Computed values

When the (11-20) surface of KBiS2 in R-3m (4.2 Å film) is calculated with HSE06@PBE, the ionization energy is 5.0 eV.
We ran PBEsol on the (11-20) surface of rhombohedral LaGaO3 in R-3c (11.1 Å film) and found that its surface formation energy is 1.1 J/m^2.
When an isolated sheet of monoclinic BiTaS2Se2 in Cm, No. 8 (2L) is calculated with PBE+D3(BJ), the cleavage energy is 0.4 J/m^2.
When monoclinic KAgSiO3 in C2/c, No. 15 is calculated with PBE0@PBE, the theoretical lowest direct band-gap energy E_dir is 3.900 eV.
We ran MACE-MPA-0 (machine-learned potential) on monoclinic Mg3Zn3GaAl3O12 in Cm, No. 8 and found that its ΔEf is -2.4 eV per atom.
We ran PBE on orthorhombic PtPdSi2 in Pmn2_1, No. 31 and found that its lattice constant a is 3.580 Å, its length of lattice vector b is 5.620 Å and its c lattice constant is 6.049 Å.
When Nb_Ti in monoclinic HfTiCl8 in P2, No. 3 (on 1 of 4 sublattice sites) is calculated with LDA, the total spin moment per cell is 1 μB and the largest atomic spin magnetic moment is 0.631 μB.
When TiCl4 in C2/c is calculated with GW (G₀W₀@PBE), the theoretical band gap is 4.6 eV.